Simulation summary

[DD-PBE0 on HSE06 geometries] β-Ga2O3, Ti_Ga–O_i center, charge 0, spin 1/2, on the Ga site with 6 O at a mean 2.00 Å, about C1 symmetry, nucleus: Ga with 4 O at 1.83 to 1.90 Å, 2.38 Å from the atom with the most spin (remark: this charge is never the stable one; the isotropic part lacks core polarization): isotropic ⁶⁹Ga hyperfine coupling a = -35.6 MHz, axial ⁶⁹Ga hyperfine coupling b (A∥ = a + 2b) = -0.89 MHz
[HISS] wurtzite AlN, point defect As_N, net spin 1 μB at charge +3 and 2 μB at charge +2 (remark: the spin is unsure; a lower electronic state was found; one vibration describes it poorly; such values missed their lab check): Huang Rhys factor (charge +3, from the geometry of charge +2) = 28, effective phonon energy (charge +3, along the +3/+2 configuration coordinate) = 45 meV, Huang Rhys factor (charge +2, from the geometry of charge +3) = 58, effective phonon energy (charge +2, along the +3/+2 configuration coordinate) = 48 meV, emission width at 0 K (electron capture at charge +3) = 0.55 eV
[r2SCAN-D4/SMD//B3LYP-D4] aqueous-phase Si–N bond breaking by HF in silicon nitride modeled by the SiF3-NHSiH3 cluster, 1 further explicit water, etchant at 1 mol/L, associative path (remark: this method missed its lab check): Gibbs energy of the reactant complex relative to the separated reactants (25 °C) = 21.7 kJ/mol, Gibbs energy of the first transition state relative to the separated reactants (Si-F forms and H transfer, 25 °C) = 24.0 kJ/mol, Gibbs energy of the first intermediate relative to the separated reactants (adduct, 25 °C) = 21.3 kJ/mol, Gibbs energy of the second transition state relative to the separated reactants (H transfer, 25 °C) = 41.8 kJ/mol, Gibbs energy of the second intermediate relative to the separated reactants (adduct, 25 °C) = -33.2 kJ/mol, Gibbs energy of the third transition state relative to the separated reactants (Si-O forms, 25 °C) = -22.8 kJ/mol
[PBEsol on HSE06 geometries] baddeleyite-type HfO2, point defect Hg_Hf, charge -3, spin 1/2, about C1 symmetry, nucleus: Hg with 6 O at 2.28 to 2.59 Å, part of the defect and with the most spin (remark: this charge is never the stable one; the isotropic part lacks core polarization): isotropic ¹⁹⁹Hg hyperfine coupling a = 28230 MHz, axial ¹⁹⁹Hg hyperfine coupling b (A∥ = a + 2b) = 10.8 MHz
[r2SCAN + one-dimensional multiphonon theory with HSE06 coupling] beta-Si3N4, B_Si–C_N center, on the N site with 3 Si neighbours at a mean 1.73 Å, net spin 0 μB at charge 0 and 1 μB at charge -1 (remark: from an extrapolated curve; depends on where the coupling is taken; such values missed their lab check badly, and real capture can be far faster): direct multiphonon capture cross-section at 300 K (electron capture at charge 0) = 5.7e-15 cm²
[r²SCAN] ZrSi2 [Cmcm], (101) surface, C49 structure, axes c < a < b, 13.0 Å slab, relaxed in the 1×1 cell, a cut that shares one atomic plane's atoms between the two sides, with Si outermost on one side and Zr and Si on the other, on the side cut with Zr and Si outermost, for the Zr atom 0.32 Å below the outermost atom (remark: may depend on the slab's thickness): outward displacement from the bulk site = -0.14 Å, lateral displacement from the bulk site = 0.04 Å, Bader charge = 1.39 e, shortest Zr-Si distance = 2.616 Å
[PBEsol] silicon diffusion along the coincidence-site-lattice interface between copper (111) and nitrogen-terminated TiN(111), matched at 4:3 surface cells, rotated by 30°, TiN strained by -2.4% and -2.4% (remark: the same calculation in r2SCAN missed its lab check; an idealized interface): migration barrier of the pair of substitutional Si and a vacancy on Cu sites (along [-101]) = 0.78 eV, migration barrier of the pair of substitutional Si and a vacancy on Cu sites (along [1-21]) = 0.78 eV
[r2SCAN + T-matrix and Boltzmann transport] zinc-blende BN, point defect La_B, charge +2, no free-carrier scattering, 1e20 defects/cm³ (remark: this method missed its lab check on dopants that give free carriers; the defect's scattering is probably a little low): mean phonon-defect scattering rate from the force-constant change alone (3 THz) = 0.32 ns⁻¹, mean phonon-defect scattering rate from the force-constant change alone (4 THz) = 1.1 ns⁻¹, mean phonon-defect scattering rate from the force-constant change alone (6 THz) = 6.2 ns⁻¹, mean phonon-defect scattering rate from the force-constant change alone (8 THz) = 25 ns⁻¹, mean phonon-defect scattering rate from the force-constant change alone (12 THz) = 210 ns⁻¹, mean phonon-defect scattering rate from the force-constant change alone (16 THz) = 170 ns⁻¹
[HSE06//r2SCAN+rVV10] Cl adsorbed on clean In0.5Ga0.5As(110), coverage 12.3 nm⁻², reaction Cl(g) → Cl(surface), 1.46 nm² cell (remark: r2SCAN+rVV10 missed its lab check on metals; a rebuilt layer, which a real surface needn't reach; the alloy is an ordered stand-in): mean reaction energy (from zero up to this coverage) = -2.74 eV
[r²SCAN] a-In–Ga–Zn–O with cation ratio In:Ga:Zn = 2:3:1, O atom (bonded to 2 In and 1 Ga; 2.93 Å from the defect) at an O vacancy (charge +2; the missing O was bonded to 1 In and 2 Ga; nearest metals Ga at 1.9 Å, Ga at 2.3 Å, In at 2.5 Å, In at 3.0 Å and Ga at 3.2 Å) (remark: such values missed their lab check; a learned potential made the glass): quadrupole coupling C_Q of ¹⁷O = 6.12 MHz, field-gradient asymmetry η = 0.52
[LAK on r2SCAN geometries] a-In–Ga–Zn–O with cation ratio In:Ga:Zn = 1:2:1, In atom (bonded to 6 O; 2.70 Å from the defect) at interstitial H (charge -1; as a hydroxyl; nearest metals Zn at 2.2 Å, Ga at 2.2 Å, In at 2.7 Å, Zn at 2.8 Å and Ga at 3.1 Å) (remark: such values missed their lab check, which had only other elements; a learned potential made the glass; metals trap two of the electrons, and in HSE06 such forms are almost never as stable as charge +1): quadrupole coupling C_Q of ¹¹⁵In = -162 MHz
[r²SCAN] amorphous In-Zn oxide (In:Zn = 5:1), O atom (bonded to 3 In and 1 Zn; 2.80 Å from the defect) at an O vacancy holding two H (charge 0; as two H on metals; the missing O was bonded to 3 In; nearest metals In at 2.0 Å, In at 2.3 Å, In at 2.5 Å, Zn at 2.9 Å and In at 3.4 Å) (remark: not checked against measurements; a learned potential made the glass; with the core hole its sign may differ): initial-state O 1s binding-energy shift (relative to its element's mean in the defect-free film) = -0.08 eV, initial-state O 1s binding-energy shift (relative to the same atom without the defect) = 0.14 eV
[RPBE] BAs [F-43m, #216], in uniaxial strain normal to (111), lateral lattice held: true tensile stress (at 15% tensile strain) = 24.4 GPa, true tensile stress (at 16.5% tensile strain) = 23.8 GPa, true tensile stress (at 18% tensile strain) = 21.7 GPa
[r2SCAN+rVV10] monolayer Al2Se3 in the α-In2Se3 structure, relaxed from a polar start, fourfold metal below and sixfold above: lattice constant = 3.749 Å
[optB88-vdW//rev-vdW-DF2] dissociation of adsorbed WOCl4 into WOCl3* and Cl* on Si-terminated WSi2(112) (tetragonal phase) bearing 3.2 N(CH3)2 per nm², 1.24 nm² cell (remark: the same calculation in rev-vdW-DF2 missed its lab check on clean surfaces' barriers; the layer rearranges into a higher form than its reference, and a lower one may exist): activation barrier from the adsorbed reactant = 1.02 eV
[PBE0-D3(BJ) on r2SCAN+rVV10 geometries] hydrogenated amorphous silicon-carbon alloy (a-SiC:H) with 42 at.% H (model composition Si40C44H60), reaction Si-H + HBr → Si-Br + H2 of one molecule with one Si-H bond, at one 1.49 Å bond picked as typical, with the attacked Si bonded to 2 H and 2 C, and the leaving H to 1 Si (remark: not checked against measurements; the glass is a bond-switching model): energy of the molecule beside the bond before it reacts (relative to the free gas and the empty glass) = 0.27 eV
[r²SCAN] CoAl [Pm-3m], in compression along [100], other stresses relaxed (remark: run without spin, though a magnetic state lies lower at the highest stress; past the first instability in r2SCAN): distance between the Co-Co neighbours that the load stretches most (at 20% compressive strain) = 3.021 Å, distance between the Co-Co neighbours that the load stretches most (at 22% compressive strain) = 3.080 Å, distance between the Co-Co neighbours that the load stretches most (at 24% compressive strain) = 3.129 Å, distance between the Co-Co neighbours that the load stretches most (at 26% compressive strain) = 3.175 Å, distance between the Co-Co neighbours that the load stretches most (at 28% compressive strain) = 3.236 Å, distance between the Co-Co neighbours that the load stretches most (at 30% compressive strain) = 3.278 Å
[PBEsol] hydroxylated α-cristobalite SiO2(101) (single silanols, 4.9 OH/nm²), band of the O-H stretch of weakly hydrogen-bonded OH bonded to Hf and Si (one mode per cell) at the reacting site after the step Hf-O-H* + TiCl4 → Hf-O-TiCl3* + HCl (earlier: HfCl4 binds at O-H and loses Cl as HCl, then H2O replaces the grafted group's Cl with OH, releasing HCl (three times)), 1.6 nm² cell (remark: such values missed their lab check in r2SCAN+rVV10; the product may have lower forms): harmonic wavenumber = 3401 cm-1
[r2SCAN+rVV10 on rescaled r2SCAN geometries] IrO2 [P4_2/mnm, #136], N trapped at a vacancy of Ir (remark: not checked against measurements): log10 of the vacancies per host atom needed to trap half of the N (100 °C) = -37.2, log10 of the vacancies per host atom needed to trap half of the N (400 °C) = -20.7, log10 of the vacancies per host atom needed to trap half of the N (800 °C) = -13.0
[r2SCAN molecular dynamics] initially clean Al(100) with 3.1 F atoms added per nm², recoil ejection of F from the surface, kick along the outward normal to the F atom, which has 1 F-Al bond to the surface and is outermost, 1.27 nm² cell at 0 K, one trajectory after a recoil of 8.192 eV: greatest force pulling the F back = 4.67 eV/Å, rise of the F at the greatest force = 0.45 Å, angle of its flight from the normal (as the F comes clear) = 5 degrees, kinetic energy of its lateral motion (as the F comes clear) = 0.01 eV, kinetic energy of the slab (as the F comes clear) = 0.55 eV, largest displacement in the slab (as the F comes clear) = 0.62 Å
[optB88-vdW//rev-vdW-DF2] CH3CHOH(ads) on Rh(111) at a preadsorbed hfac coverage of 1.3 nm⁻², 1.57 nm² cell, hfac: hexafluoroacetylacetonate (remark: the same calculation in rev-vdW-DF2 missed its lab check on clean surfaces; the clean surface's cell may differ in width): change in adsorption energy from the clean surface (positive if weaker) = -0.36 eV
[rev-vdW-DF2] clean (110) surface of molybdenum, band of the antisymmetric Mo-O stretch of O bonded to three Mo (the higher in wavenumber of 2 such; one mode per cell) at the reacting site after the step OH* → O* + H* (earlier: OH is adsorbed alone), 1.1 nm² cell (remark: such values missed their lab check in r2SCAN+rVV10; the product may have lower forms): harmonic wavenumber = 399 cm-1
[ωB97X-D3(BJ)] gas-phase silylation transition structure for Sc(N(CH3)2)3 + Si2H6 → Sc(N(CH3)2)2(SiH3) + SiH3N(CH3)2, singlet path, step 1 of 2: magnitude of the imaginary frequency = 80 cm-1, Sc-H distance (additional bond between the two reactants) = 2.14 Å, Sc-H Mayer bond order (additional bond between the two reactants) = 0.22, total Hirshfeld charge on the first reactant's atoms = 0.03 e
[dielectric-dependent r2SCAN hybrid on r2SCAN geometries] Si [Fd-3m, #227], interstitial Au at the Frank partial of interstitial type, Burgers vector 1/3⟨111⟩, line along ⟨110⟩, fault plane (111), core structure: 5/7 ring, with every atom fourfold, one defect per 15.4 Å of line (remark: the same calculation in r2SCAN missed its lab check): binding energy to the dislocation (positive if they attract, charge +1) = 2.02 eV
[G0W0@ωB97X-D3(BJ)//ωB97X-D3(BJ)] gaseous Cu(OAc)2, name: bis(acetato)copper (remark: not checked against measurements): binding energy of occupied level 13 (counted from the highest, with levels of like energy grouped) = 13.1 eV, binding energy of occupied level 14 (counted from the highest, with levels of like energy grouped) = 13.6 eV, binding energy of occupied level 15 (counted from the highest, with levels of like energy grouped) = 13.7 eV, binding energy of occupied level 16 (counted from the highest, with levels of like energy grouped) = 14.1 eV, binding energy of occupied level 17 (counted from the highest, with levels of like energy grouped) = 14.2 eV, binding energy of occupied level 18 (counted from the highest, with levels of like energy grouped) = 14.3 eV
[transition-state theory with Eckart tunneling on r2SCAN-D4//ωB97X-D3(BJ)] metathesis reaction RuCl4 + SiH2I2 → RuCl3I + SiH2ClI in the gas phase (remark: not checked against measurements; a ground state's spin is unsure; part of the path wasn't followed, so the barrier may be higher): log10 of the rate constant in cm³ molecule⁻¹ s⁻¹ (100 °C, high-pressure limit) = -23.1, log10 of the rate constant in cm³ molecule⁻¹ s⁻¹ (200 °C, high-pressure limit) = -21.3, log10 of the rate constant in cm³ molecule⁻¹ s⁻¹ (300 °C, high-pressure limit) = -20.2, log10 of the rate constant in cm³ molecule⁻¹ s⁻¹ (400 °C, high-pressure limit) = -19.3
[ωB97M-V//ωB97X-D3(BJ)] the gas-phase ligand exchange HfF4 + SnCl4 → HfClF3 + SnCl3F (remark: not checked against measurements): transition-state enthalpy at 298 K (relative to the separated reactants, singlet path, step 1 of 2) = -12.5 kJ/mol
[ωB97M-V//ωB97X-D3(BJ)] gas-phase dissociation CuF(hfac)⁻ → CuF + hfac⁻, hfac: hexafluoroacetylacetonato (remark: not checked against measurements): dissociation energy at 0 K = 2.30 eV
[DD-PBE0 on HSE06 geometries] monoclinic ZrO2 [P21/c], Al on Zr's site next to Y on Zr's site, charge -1, spin 1/2, about C1 symmetry, nucleus: O with 3 Zr at 2.11 to 2.17 Å and 1 O at 2.18 Å, 2.18 Å from the atom with the most spin (remark: this charge is never the stable one): isotropic ¹⁷O hyperfine coupling a = -64.8 MHz, axial ¹⁷O hyperfine coupling b (A∥ = a + 2b) = -67.3 MHz, quadrupole coupling eQVzz/h of ¹⁷O = -5.74 MHz, net spin on the atom (in its Voronoi cell) = 0.411 electrons
[RPBE//rev-vdW-DF2] reaction Ir(EtCp)(CO)2* → Ir(CO)2* + (EtCp)* on Ir(111) (remark: an adsorbate's ring lies on the surface, and has nearly left its metal): activation barrier from the adsorbed reactant = 0.29 eV
[r2SCAN+rVV10] H-terminated 3C-SiC(001)-(2×1), reaction Cl(g) + H* → HCl(g) (abstraction by a radical) at a surface Si atom, 1.52 nm² cell (remark: the path is probably at a poor site): zero-point correction to the reaction energy (from the separated reactants to the separated products) = -0.05 eV
[r2SCAN+rVV10//rev-vdW-DF2] reaction AlCl3* → AlCl2* + Cl* on Al-terminated θ-CuAl2(001) precovered with 2.2 hfac per nm², 1.83 nm² cell, hfac: hexafluoroacetylacetonate (remark: the same calculation in rev-vdW-DF2 missed its lab check on clean surfaces' barriers; the surface itself rearranges; counts from the reactant's rearranged layer; the search may have missed a lower arrangement of the layer; the clean surface's cell may differ in width): energy of the transition state less that on the clean surface, both relative to the gas = 0.56 eV